Computed values

| crystal | system | functional | remark | result |
|---|---|---|---|---|
| aqueous oxidation of the Si-Si bond of Si(OH)-Si across the dimer of a nine-atom cage cut from Si(100) and capped with H (a cluster model of silicon) by H2O2 | extra explicit H2O: 3, etchant: 1 mol/L, reaction type: multistep oxidation | ωB97M-V/SMD//B3LYP-D4 | this method missed its lab check | electronic energy of the reactant complex relative to the isolated reactants -39.2 kJ/mol; electronic energy ΔE of transition state 1 (hydrogen transfer and Si–O bond formation) referenced to the free reactants 20.1 kJ/mol; electronic energy of the intermediate (IM, adduct) relative to the separated-reactant asymptote 16.8 kJ/mol; electronic energy of the second transition state relative to the separated reactants (Si-O forms, Si-Si breaks, O-O breaks and 2 H transfers) 37.9 kJ/mol; ΔEel(separated reactants → product complex) -549.0 kJ/mol |
| the gas-phase reaction W((CH3)3CN)2(N(CH3)2)2 → W((CH3)3CN)2(N(CH3)2) + N(CH3)2 | - | rev-vdW-DF2//PBE0-D3(BJ) | not checked against measurements | enthalpy of reaction at 298 K 351.1 kJ/mol |
| GaSb (gallium antimonide) | H on the Sb site (H_Sb), net charge -2, off-centre H in the optimised geometry, akin to an interstitial with an adjacent vacancy | r²SCAN | rough, as an atom is too loosely held to be harmonic | longitudinal spring constant between hydrogen and its nearest gallium atom among the neighbors of its relaxed and initial positions 5.0 eV/Å²; H–Ga bond-stretching force constant k (2nd closest Ga among the neighbours of H and of its original site) 4.3 eV/Å²; k_stretch(H–Sb) for the 2 nearest Sb neighbouring H or its starting site 0.5 eV/Å²; k_stretch(H–Ga) for the 3rd–4th closest Ga to H among those adjacent to it or to its initial site 0.0 eV/Å² |
| amorphous Ta2O5 with a surface OH concentration of 4.7 per nm² | reaction O-H* + TaCl5 → O-TaCl4* + HCl (first ligand exchange), surface cell area 1.27 nm² | RPBE//r2SCAN+rVV10 | r2SCAN+rVV10 missed its lab check on barriers; one patch of a glass that a learned potential made; other bonds change too | activation barrier relative to the adsorbed state 0.41 eV; ΔETS with reactants at infinite separation as reference -0.77 eV; reverse activation energy from an intermediate -0.05 eV; overall energy barrier including desorption (largest rise from any state to a later one) 0.41 eV |
| SiF2 adsorbed on Si-terminated PtSi(011) (axes b < a < c) | - | RPBE//rev-vdW-DF2 | the same calculation in rev-vdW-DF2 missed its lab check on binding energies | harmonic free energy of adsorption at 10 Pa and 200 °C -0.14 eV; harmonic free energy of adsorption at 10 Pa and 300 °C 0.11 eV; harmonic free energy of adsorption at 10 Pa and 400 °C 0.37 eV |
| ordinary Si-O bond in the near-interface region of a-SiO2 on a-InGaZnO4, model 2 | 2.1 Å into the amorphous SiO2 from interface 1, total charge 0, reaction: Si-O + H2O → Si-OH + H-O | r²SCAN | one path at one site in one model; may include a change elsewhere in the stack; not checked against measurements | barrier for the forward reaction 1.68 eV; Ea,rev 1.13 eV; reaction energy ΔEr (EFS − EIS) 0.55 eV |
| the aqueous cleavage of the Ga-As bond of Ga(OH)2(H2O)-AsH2 (a cluster model of GaAs) by water | 4 further explicit waters, in pure water, hydrolysis | B3LYP-D4/C-PCM | this method missed its lab check; the metal has fewer neighbors than in many solids, so may react far more easily than its film; the metal may hold too few waters; ωB97M-V's barriers on metals are below measured ones | Gibbs free energy rise ΔG (25 °C, between the two barrier-defining points of ωB97M-V) 74.5 kJ/mol |
| reaction Rh(acac)(cod)* → Rh(cyclo[CH2CH2CHCHCH2CHCHCH])(acac)* + H* on Rh(111) precovered with 5.1 H per nm² | 1.57 nm² cell, acac: acetylacetonate, cod: 1,5-cyclooctadiene | RPBE//rev-vdW-DF2 | the reactant is unbound in this method, so this means little | intrinsic activation energy of the surface step, from the adsorbed reactant 1.19 eV |